{"compound": "Cd2SeTe", "space_group": "I-42d, No. 122", "system": "under 2 GPa", "method": "HSE06 hybrid DFT", "theoretical band gap [eV]": 1.5}
{"compound": "RbInSe", "space_group": "Cmcm, No. 63", "system": "uniaxial [010] strain of +1%", "method": "HSE06 hybrid DFT", "theoretical band gap [eV]": 0.4}
{"compound": "LaRu2SiAs", "space_group": "I4mm, No. 107", "method": "GGA-PBEsol", "B_0 [GPa]": 140}
{"compound": "InAl2Sn", "space_group": "Fm-3m, No. 225", "method": "DFT-LDA", "remark": "doubtful", "N(E) within ~0.2 eV of E_F [states/eV per atom]": 0.437, "mean magnitude of the group velocity on the Fermi surface [10⁵ m/s]": 12.26}
{"compound": "CdHgZn6Te8", "space_group": "P3m1", "method": "PET-MAD-S 1.6 (machine-learned potential)", "remark": "without LO-TO splitting", "top zone-centre optical mode [cm^-1]": 199}
{"compound": "CdAl4As4S", "space_group": "R3m, No. 160", "system": "biaxially strained by -1% in the (10-10) plane", "method": "SevenNet-l3i5 (machine-learned potential)", "strain energy [meV per atom]": 1.651, "average in-plane normal stress (+ tensile, − compressive) [GPa]": -1.108}
{"compound": "RuAl2", "space_group": "Fddd", "system": "-1% biaxial strain in the (100) plane", "method": "GGA-PBEsol", "atomic volume [A^3/atom]": 13}
{"compound": "indium(I) selenide (In2Se)", "space_group": "P-3m1, No. 164", "method": "HSE06 hybrid DFT", "atomic volume [A^3/atom]": 28}
{"compound": "NaMoCl6", "space_group": "R-3, No. 148", "system": "uniaxial [0001] strain of +3%", "method": "sX-LDA", "magnetization M [Bohr magnetons per atom]": 0.1}
{"compound": "CuIn4AlS8", "space_group": "P-42m, No. 111", "method": "r2SCAN+D3(BJ)-ATM", "atomic volume [A^3/atom]": 24}
{"compound": "half-Heusler lanthanum platinum bismuthide", "method": "MACE-MPA-0 (machine-learned potential)", "highest Γ-point phonon frequency of the simulation cell [cm^-1]": 124.0}
{"compound": "LiNCO", "space_group": "Cmcm, No. 63", "method": "HSE06+D3(BJ)", "lowest zone-center optical phonon frequency (negative if imaginary) [cm^-1]": 62.14}